Calculated properties

crystal & system & functional & remark & result \\
\hline
H$_2$ adsorbed on the Mo(110) surface with 2.3 preadsorbed EtCp ligands per nm² & supercell area of 1.75 nm² & RPBE//rev-vdW-DF2 & the same calculation in rev-vdW-DF2 missed its lab check on clean surfaces; an adsorbed state may be short-lived; it may split as it lands & binding energy to the surface (negative if bound) 0.27 eV \\
MeOH adsorbed on bare α-Al2O3(1-102) & undissociated, 0.82 molecules/nm² & rev-vdW-DF2//r2SCAN+rVV10 & - & ΔE$_{ads}$ (negative means binding) -1.67 eV \\
atomic Zn adsorbed on Ru(0001) precovered with 15.7 Zn per nm² & 1.02 nm² cell & optB88-vdW//rev-vdW-DF2 & the same calculation in rev-vdW-DF2 missed its lab check on clean surfaces & binding energy to the surface (negative if bound) -0.53 eV; change in adsorption energy relative to the clean surface (positive = weaker binding) 1.06 eV \\
HCHO on PF$_3$/Rh(111) at a precoverage of 3.0 PF$_3$/nm² & supercell area of 1.01 nm² & optB88-vdW//rev-vdW-DF2 & the same calculation in rev-vdW-DF2 missed its lab check on clean surfaces & binding energy to the surface (negative if bound) -1.16 eV; change in adsorption energy relative to the clean surface (positive = weaker binding) -0.05 eV \\
dicobalt hexacarbonyl tert-butylacetylene adsorbed on Ir(111), with a quarter layer of O in fcc hollows (2×2) & coverage 0.98 per nm², intact & vdW-DF2 & not checked against measurements; at best metastable, as a reacted form is lower in r2SCAN+rVV10 & ΔE$_{ads}$ (negative means binding) -0.24 eV \\
RuCp2 adsorbed on α-cristobalite SiO2(101) with 4.9 Cl per nm² & undissociated, 0.61 molecules/nm² & RPBE-D3//r2SCAN+rVV10 & not checked against measurements & ΔE$_{ads}$ (negative means binding) -0.41 eV \\
MoF$_6$ on a-HfO$_2$ with 6.7 F per nm² & undissociated, 0.84 molecules/nm² & HSE06-D3//r2SCAN+rVV10 & not checked against measurements; one small patch, and a learned potential made the glass; the surface is metastable, as it has a lower form; a bond of the surface opens & ΔE$_{ads}$ (negative means binding) -1.49 eV \\
Ni(EtCp)2 adsorbed on Al/Ni-terminated NiAl(110) precovered with 21.9 Ni per nm² & supercell area of 1.64 nm² & rev-vdW-DF2 & this method missed its lab check on clean surfaces; the program warned about an electronic state & binding energy to the surface (negative if bound) -2.40 eV \\
pyridine adsorbed on bare zinc-blende ZnS(110) & undissociated, 0.82 molecules/nm² & rev-vdW-DF2//r2SCAN+rVV10 & the same calculation in r2SCAN+rVV10 missed its lab check & ΔE$_{ads}$ (negative means binding) -1.17 eV \\
RuO4 adsorbed on Ru/Si-terminated CsCl-type RuSi(110) precovered with 7.2 CH3 per nm² & supercell area of 0.97 nm² & RPBE//rev-vdW-DF2 & the same calculation in rev-vdW-DF2 missed its lab check on clean surfaces; the surface itself rearranges; an adsorbed state may be short-lived & binding energy to the surface (negative if bound) -1.35 eV; change in adsorption energy relative to the clean surface (positive = weaker binding) 1.80 eV \\
SiF$_4$ on hydroxyl-covered wurtzite ZnO(0001), bridging OH density 5.6 nm⁻² & undissociated, 0.92 molecules/nm² & ωB97M-V//r2SCAN+rVV10 & not checked against measurements; the slab has an unscreened polarization field; a bond of the surface opens & ΔE$_{ads}$ (negative means binding) -1.86 eV \\
NiCl$_2$* on Ni/Si-terminated NiSi(111) precovered with 7.8 Ni*/nm² & supercell area of 1.16 nm² & optB88-vdW//rev-vdW-DF2 & the same calculation in rev-vdW-DF2 missed its lab check on clean surfaces; it may split as it lands & binding energy to the surface (negative if bound) -4.38 eV \\